DFT results

With PBEsol, we obtain for Cr_Ge in Mn₂CoGe (manganese cobalt germanide) (space group F4̄3m, no. 216) (1 out of 8) (remark: doubtful) a mean density of states in a window of roughly ±0.4 eV centred on EF of 0.769 states/eV per atom, a near-EF spin polarization of 54.17 %, a total magnetization of the cell of 25.98 Bohr magnetons and a largest atomic spin magnetic moment of 3.120 Bohr magnetons.
With LDA, we obtain for Sb_Sn (site 1 of 2) in CdSn₃Te₄ (cadmium tin telluride) (space group P4/mmm, no. 123) (1 out of 12) (remark: doubtful) a mean density of states in a window of roughly ±0.4 eV centred on EF of 0.214 states/eV per atom.
With r2SCAN, we obtain for Sn₃Pb₅S₂Se₄Te₂ (space group I4/mmm, no. 139) a mean density of states in a window of roughly ±0.4 eV centred on EF of 0.051 states/eV per atom.
With r²SCAN+rVV10, we obtain for a neutral Au-on-In antisite (10-fold site) in AuAg4In7 (space group Amm2) (24-atom cell) a mean density of states in a window of roughly ±0.4 eV centred on EF of 0.353 states/eV per atom.
With HSE03, we obtain for Y₈C₃NS₄ (space group R3̄m, no. 166) a mean density of states in a window of roughly ±0.4 eV centred on EF of 0.133 states/eV per atom.
Calculations on a neutral Ca vacancy in CaLaPd5As2 (space group P4/mmm) (36-atom cell) with PBEsol yield a mean density of states in a window of roughly ±0.4 eV centred on EF of 0.450 states/eV per atom.
With PBEsol, we obtain for a neutral Sb vacancy (5-fold site) in Sr2CaPd4Sb3 (space group P-4m2) (30-atom cell) a mean density of states in a window of roughly ±0.4 eV centred on EF of 0.466 states/eV per atom.
Calculations on VMnIrNi (space group Pmmm) with LDA yield a mean density of states in a window of roughly ±0.4 eV centred on EF of 0.803 states/eV per atom, a near-EF spin polarization of -2.49 % and a largest atomic spin magnetic moment of 1.272 Bohr magnetons.
With r2SCAN, we obtain for Ca2Pt3CuAl4 (space group P-4m2) a mean density of states in a window of roughly ±0.4 eV centred on EF of 0.471 states/eV per atom.
Calculations on Na_Zr in ZrS (zirconium sulfide) (space group P4/nmm, no. 129) (1 out of 16) with GFN1-xTB (tight binding) yield a mean density of states in a window of roughly ±0.4 eV centred on EF of 2.342 states/eV per atom.
Calculations on Ti₂InN MAX phase with HSE06 yield a mean density of states in a window of roughly ±0.4 eV centred on EF of 0.353 states/eV per atom.
Calculations on V_P⁰ in La₃NPBi (space group P2₁/m, no. 11) (simulation box of 24 atoms) with PBEsol yield a mean density of states in a window of roughly ±0.4 eV centred on EF of 0.422 states/eV per atom.
With LDA, we obtain for a neutral Al-on-Y antisite in YAl (space group Pm-3m) (32-atom cell) a mean density of states in a window of roughly ±0.4 eV centred on EF of 0.482 states/eV per atom.
With HISS, we obtain for Nᵢ⁰ in Al₅N₄P (space group I4̄m2, no. 119) (simulation box of 50 atoms) a mean density of states in a window of roughly ±0.4 eV centred on EF of 0.054 states/eV per atom.
With HSE06, we obtain for Zr_Ta in L12 TaRh₃ (space group Pm3̄m, no. 221) (1 out of 8) a mean density of states in a window of roughly ±0.4 eV centred on EF of 0.384 states/eV per atom.
Calculations on ZrBi (space group P213) with HSE06 yield a mean density of states in a window of roughly ±0.4 eV centred on EF of 0.395 states/eV per atom.
With PBEsol, we obtain for Sc_Ti in Ti₄As₃ (titanium arsenide) (space group I4̄3d, no. 220) (1 out of 16) a mean density of states in a window of roughly ±0.4 eV centred on EF of 0.752 states/eV per atom.
Calculations on Ge substituting for Ga (6-fold site) in Ni6Ga8Al (space group R-3) (1 in 16) with LDA yield a mean density of states in a window of roughly ±0.4 eV centred on EF of 0.281 states/eV per atom.
Calculations on intermetallic Mg₂Rh₉Zn (space group P4/mmm, no. 123) with HSE06 yield a mean density of states in a window of roughly ±0.4 eV centred on EF of 0.664 states/eV per atom.
With rSCAN, we obtain for intermetallic RhPt₄ (space group I4/m, no. 87) a mean density of states in a window of roughly ±0.4 eV centred on EF of 1.554 states/eV per atom.
Calculations on Ge_Si in Hf₃IrAl₃Si₂ (hafnium iridium aluminum silicide) (space group P31m, no. 157) (1 out of 6) with HSE06 yield a mean density of states in a window of roughly ±0.4 eV centred on EF of 0.446 states/eV per atom.
With HSE06, we obtain for V_Ge⁰ (site 6 of 13) in Sn₃Ge₁₃ (tin germanide) (space group Cm, no. 8) (simulation box of 48 atoms) a mean density of states in a window of roughly ±0.4 eV centred on EF of 0.121 states/eV per atom.
With r2SCAN, we obtain for V_Ga⁰ (14-fold site) in intermetallic CaNi₄Ga₈ (space group C2/m, no. 12) (simulation box of 26 atoms) a mean density of states in a window of roughly ±0.4 eV centred on EF of 0.388 states/eV per atom.
Calculations on Mgᵢ⁰ in Mg₃Si₂ (magnesium silicide) (space group P4/mbm, no. 127) (simulation box of 40 atoms) with HSEsol yield a mean density of states in a window of roughly ±0.4 eV centred on EF of 0.265 states/eV per atom.